DFT results

Compound	Space group	Case	Method	Remark	Residual resistivity ρ_↑ of the spin channel parallel to the initial magnetic moments [μΩ cm]	Spin-resolved residual resistivity for spin opposite to the starting magnetization [μΩ cm]
Co	P63/mmc	randomly placed P atoms on Co sites, 12.0 per 100 lattice sites, begun with parallel moments, atoms at rest, averaged over directions	r2SCAN + Kubo-Greenwood on PBEsol geometries	not checked against measurements; this functional tends to overestimate metals' moments	140	280